a (001)-oriented Ni$_{3}$Cu surface in P4/mmm, no. 123 (Cu termination above Ni) was studied in r²SCAN, where its E$_{vac}$ − E$_{F}$ equals 4.63 eV.
Neodymium on the calcium site (Nd$_\text{Ca}$) in calcium magnesium nitride in P$\bar{3}$m1, no. 164 (in the growth that favours it most) was studied in r2SCAN with HSE06 band edges (remark: further charges may be stable), where its ΔH$_{f}$ (E$_{F}$ = E$_{VBM}$ + E$_{g}$/2) equals 0.16 eV.
Within r²SCAN, a random alloy of Ta$_{2}$O$_{4.667}$Se$_{0.333}$ in C2/c, no. 15 (remark: The cell didn't keep the structure that is given, since its atoms moved up to 0.9 Å from their sites, so its values are those of a distorted form) is found to have a formation enthalpy of -2.83 eV per atom.
Magnesium on the scandium site (Mg$_\text{Sc}$) in scheelite scandium vanadate (in the growth that favours it most) was studied in r2SCAN with HSE06 band edges, where its ΔH$_{f}$ (E$_{F}$ = E$_{VBM}$ + E$_{g}$/2) equals 1.02 eV.
A fluorine monovacancy (V$_\text{F}$) in SrMgSbF in P4/nmm, no. 129 was studied in r2SCAN with HSE06 band edges, where its (+1/0) donor level above the valence band equals 1.23 eV and its (+1/0) donor level below the conduction band equals 0.46 eV.
A tellurium antisite on the scandium site (Te$_\text{Sc}$) in ScVTe$_{2}$O$_{8}$ in P2$_{1}$/c, no. 14 was studied in r2SCAN+rVV10 with HSE06 band edges, where its zero-phonon line for electron capture in charge state +3 equals 2.12 eV, its relaxation energy E$_{rel}$ (electron capture, initial charge +3) equals 1.11 eV, its mean phonon energy ħω for electron capture at q = +3 equals 60 meV, its HR factor S, lower limit (e⁻ capture, charge state +3) equals 18.5, its classical NMP barrier (e⁻ capture, initial charge state +3) equals 0.23 eV and its E$_{em}$ (radiative e⁻ capture, initial charge +3) equals 1.01 eV.
Within HSE, a hydrogen interstitial (H$_\text{i}$) in Au$_{2}$(Se$_{2}$O$_{5}$)(SeO$_{3}$)$_{2}$ in C2/c, no. 15 (remark: further charges may be stable) is found to have a (+1/0) donor level above the valence band of 2.26 eV, a (+1/0) donor level below the conduction band of 0.72 eV, a (0/-1) acceptor level above the valence band of 2.84 eV and a (0/-1) acceptor level below the conduction band of 0.14 eV.
a (111)-oriented LiAuS surface in Fddd, no. 70 (a half-occupied layer of Au termination above Li, from the bulk band edges) was studied in HSE, where its conduction band minimum below the vacuum level equals 3.34 eV.
Within r²SCAN, a (10-11) slab of TmCo4B in P6/mmm, no. 191 (Co-terminated, with Co and 2 Co beneath and, on the other side, Tm-terminated, with Co beneath) is found to have a surface energy γ̄ (mean of top and bottom surfaces) of 2.32 J m-2 and a mean tensile surface stress τ (in-plane average) of 0.9 N/m.
a (0001)-oriented SrPtAs surface in P6$_{3}$/mmc, no. 194 (a half-occupied layer of Sr termination above PtAs) was studied in r²SCAN, where its mean in-plane tensile surface stress equals -0.3 N/m.
Ga on Si's site next to Si on C's site in 4H-SiC in P63mc was studied in HSE (remark: Ga_Si–Si_C can rearrange into a lower defect), where its pair binding energy (energy cost of separating the pair) for (Ga$_\text{Si}$–Si$_\text{C}$)$^{×}$ formed from Ga$_\text{Si}$′ + Si$_\text{C}^{•}$ equals 0.91 eV and its pair binding energy (energy cost of separating the pair) for (Ga$_\text{Si}$–Si$_\text{C}$)′ formed from Ga$_\text{Si}$′ + Si$_\text{C}^{×}$ equals -0.21 eV.
Within r2SCAN with HSE06 band edges, oxygen on the phosphorus site (O$_\text{P}$) in Be$_{2}$GeSiP$_{4}$ in I$\bar{4}$, no. 82 is found to have an emission bandwidth at 300 K for electron capture by a center of charge +1 of 0.34 eV.
a (001)-oriented Ti$_{3}$P surface in P4$_{2}$/n, no. 86 (Ti (out of TiP) termination above P (out of TiP) and Ti) was studied in r²SCAN, where its E$_{vac}$ − E$_{F}$ equals 3.87 eV.
a (100)-oriented TaAgAu surface in P4/nmm, no. 129 (a half-occupied layer of TaAgAu termination above TaAgAu) was studied in r²SCAN, where its surface formation energy equals 1.73 J m-2.
Within r2SCAN+rVV10, a random alloy of Cr$_{0.25}$Si$_{0.75}$Se$_{2}$ in P2$_{1}$/c, no. 14 is found to have a formation enthalpy of -0.45 eV per atom.
A self-trapped hole in AgIn2SbTe2 in Cmc21 was studied in r2SCAN+rVV10 (remark: no self-trapped carrier was found), where its stabilisation energy of the self-trapped state equals 0.00 eV.
Al in Fm-3m was studied in r²SCAN, where its Al–Al nearest-neighbor distance equals 2.82 Å.
a (010)-oriented Au$_{2}$InSn surface in Pmmn, no. 59 (InSn termination above 2 Au and, on the other side, 2 Au termination above InSn) was studied in r²SCAN, where its surface energy γ̄ (mean of top and bottom surfaces) equals 1.02 J m-2 and its mean tensile surface stress τ (in-plane average) equals 0.4 N/m.
NaAg$_{2}$ in Fd$\bar{3}$m, no. 227 was studied in r²SCAN, where its formation enthalpy equals -0.07 eV per atom.
a (110)-oriented Ba$_{3}$ZnON$_{2}$ surface in P4/mmm, no. 123 (Ba$_{3}$ZnON$_{2}$ termination above Ba$_{3}$ZnON$_{2}$) was studied in r²SCAN, where its outward shift δz of outer Ba atoms with respect to mid-slab equals -0.05 Å, its outward shift δz of outer O atoms with respect to mid-slab equals -0.32 Å, its outward shift δz of outer Zn atoms with respect to mid-slab equals 0.01 Å and its outward shift δz of outer N atoms with respect to mid-slab equals -0.11 Å.
A hydrogen interstitial (H$_\text{i}$) in RbTmP$_{4}$O$_{12}$ in P2$_{1}$/c, no. 14 was studied in r2SCAN with HSE06 band edges (remark: 4f levels left out), where its (+1/-1) transition level above the valence band equals 4.35 eV and its (+1/-1) transition level below the conduction band equals 3.23 eV.
A copper monovacancy (V$_\text{Cu}$) in BaCu$_{6}$Ge$_{2}$S$_{8}$ in Pbcm, no. 57 (site 8e at 0.44 0.59 0.55, in the growth that favours it most) was studied in r2SCAN with HSE06 band edges, where its ΔH$_{f}$ (E$_{F}$ = E$_{VBM}$ + E$_{g}$/2) equals 0.14 eV.
Within r²SCAN, an oxygen monovacancy next to aluminum on the silicon site (V$_\text{O}$–Al$_\text{Si}$) in sinoite (disilicon dinitride oxide) is found to have a lowest energy found relative to the nearest-neighbour configuration for defects 3.34 Å apart in charge state +1 of 0.53 eV, a lowest energy found relative to the nearest-neighbour configuration for defects 3.69 Å apart in charge state +1 of 0.53 eV, a lowest energy found relative to the nearest-neighbour configuration for defects 3.76 Å apart in charge state +1 of 0.60 eV and a lowest energy found relative to the nearest-neighbour configuration for defects 4.0 Å apart in charge state +1 of 0.66 eV.
a (10$\bar{1}$1)-oriented Sr$_{3}$ScCrO$_{6}$ surface in R$\bar{3}$c, no. 167 (a half-occupied layer of Cr termination above O) was studied in r2SCAN+U, where its magnetization integrated within the sphere around each topmost Cr atom equals 2.04 Bohr magnetons.